compound, symmetry, functional, in-plane strain for the best match to the InP(001) substrate without symmetry breaking [%], area of the smallest interface cell matching the InP(001) substrate to within 2% [Å²], epitaxial strain on InP(001) (best simple symmetry-preserving lattice match) [%], in-plane strain for the best simple epitaxial match to (001)-oriented InP [%]
kesterite-type copper zinc tin sulphide, -, r²SCAN, 9.1, 227, 9.1, 9.1
tetragonal MnFe₆CoRhPt, P4mm, r²SCAN, 1.4, 17, 1.4, 1.4